SevenNet-0 (machine-learned potential) predicts that iron distannide (space group Fmmm) (uniaxial strain ∥ [001]: -1%) has a ΔE vs. the undeformed cell of 0.471 meV atom⁻¹ and a uniaxial stress σ (positive in tension) of -0.776 GPa. optB86b-vdW predicts that AgCuTa2O6 (space group R32) (+0.5% uniaxial strain along [0001]) (remark: doubtful: it includes the strain energy of another functional's geometry) has a ΔE vs. the undeformed cell of 0.093 meV atom⁻¹.